Computed values

Within r2SCAN+rVV10, the band of the Si-O stretch of O bonded to La and Si (the lower in wavenumber of 2 such; one mode per cell) at the reacting site after the step La-O-H* + Hf(NMe2)4 → La-O-Hf(NMe2)3* + HNMe2 (earlier: LaCp3 binds at O-H and loses Cp as CpH, then H2O replaces the grafted group's Cp with OH, releasing CpH (twice)) on α-cristobalite SiO2(101) surface with 4.9 single silanol groups per nm² (cell area 1.6 nm²) (remark: other bonds also changed, which the equation doesn't show; the product may have lower forms) is found to have a mean length of the bonds involved in the stretch of 1.590 Å and a Cartesian interatomic force constant along the bond of 30.9 eV/Å².